rock-salt LaO in Fm-3m was studied in PBEsol, where its electronic density of states near the Fermi level (within about 0.2 eV) equals 0.487 states/eV per atom, its average electron speed at the Fermi level equals 7.209 10⁵ m/s, its G_Hill equals 70.38 GPa, its modulus of elasticity (Hill average) equals 181.0 GPa, its elastic constant C11 equals 281.9 GPa and its elastic constant C12 equals 70.10 GPa. Within SCAN, SnGe3 in P6_3mc, No. 186 (+1.5% uniaxial strain along [0001]) is found to have an electronic density of states near the Fermi level (within about 0.2 eV) of 0.050 states/eV per atom.